DFT results

AlBr adsorbed on the (110) facet of Al$_{3}$Ta with Al as the terminating layer
functional: r2SCAN+rVV10//rev-vdW-DF2
remark: the same calculation in rev-vdW-DF2 missed its lab check; the surface itself rearranges; some starts fell apart, so it may be short-lived
energy of adsorption (negative = exothermic): -1.87 eV
reaction energy of formation from solid aluminum, gaseous HBr and gaseous H$_{2}$: -1.13 eV

Cl$_{2}$ adsorbate on a clean TiO$_{2}$(101) substrate (anatase phase), undissociated, 0.86 molecules/nm²
functional: RPBE-D3//r2SCAN+rVV10
remark: not checked against measurements
adsorption energy, defined as E(adsorbate/surface) − E(surface) − E(free adsorbate): -0.31 eV

AlMe2(OiPr) adsorbed on bare Ru(0001), undissociated, 0.99 molecules/nm²
functional: vdW-DF2
remark: the same calculation in r2SCAN+rVV10 missed its lab check; counts from the monomer, though the vapour can be largely dimers; at best metastable, as a reacted form is lower in r2SCAN+rVV10
adsorption energy, defined as E(adsorbate/surface) − E(surface) − E(free adsorbate): -1.25 eV

acetylacetone (enol) adsorbed on hydroxylated monoclinic ZrO2(-111), with 4.5 bridging OH per nm², undissociated, 0.75 molecules/nm²
functional: rev-vdW-DF2//r2SCAN+rVV10
remark: not checked against measurements; at best metastable, as a reacted form is lower in r2SCAN+rVV10; a bond of the surface opens
adsorption energy, defined as E(adsorbate/surface) − E(surface) − E(free adsorbate): -1.01 eV

tBuNH2 adsorbed on Si(100)-(2×1), with one OH and one H on each dimer, and every OH on the same side of the row, undissociated, 0.85 molecules/nm²
functional: RPBE-D3//r2SCAN+rVV10
remark: not checked against measurements
adsorption energy, defined as E(adsorbate/surface) − E(surface) − E(free adsorbate): -0.87 eV

BH3 adsorbed on bare TiN(100), coverage 0.86 per nm², intact
functional: RPBE
remark: the same calculation in r2SCAN+rVV10 missed its lab check; counts from the monomer, though the vapour can be largely dimers
adsorption energy, defined as E(adsorbate/surface) − E(surface) − E(free adsorbate): -1.81 eV

AlCl3 adsorbed on the Mo (111) facet
functional: RPBE//rev-vdW-DF2
remark: the same calculation in rev-vdW-DF2 missed its lab check
energy of adsorption (negative = exothermic): -2.86 eV
reaction energy of formation from solid aluminum, gaseous HCl and gaseous H$_{2}$: -5.75 eV

EtOH adsorbed on bare monoclinic HfO2(-111), undissociated, 0.76 molecules/nm²
functional: RPBE-D3//r2SCAN+rVV10
adsorption energy, defined as E(adsorbate/surface) − E(surface) − E(free adsorbate): -1.26 eV